Within rev-vdW-DF2//r2SCAN+rVV10, the reaction AsCl3(g) → AsCl2* + Cl* (dissociative adsorption; AsCl2 goes to the Ge rest atom and Cl to the Ge adatom) at an adatom and the nearest rest atom (bare Ge and bare Ge) on clean germanium (111) surface with a 2×2 array of adatoms (cell cross-section 1.66 nm² parallel to the surface) (remark: not checked against measurements) is found to have a precursor-state adsorption energy before reaction (negative = bound) of -0.64 eV and a reaction energy ΔE, separated reactants → product of -1.54 eV.
Within RPBE//r2SCAN+rVV10, the reaction O-H* + Si2Cl6 → O-Si(SiCl3)Cl2* + HCl (first ligand exchange; SiCl3 = trichlorosilyl) on dried amorphous SiO2, with strained, exposed Si and 1.4 free OH per nm² (1.45 nm² cell) (remark: not checked against measurements; may bind too strongly, as part of the slab is held; one patch of a glass that a learned potential made) is found to have an energy of adsorption of the unreacted species (exothermic taken as negative) of 0.60 eV.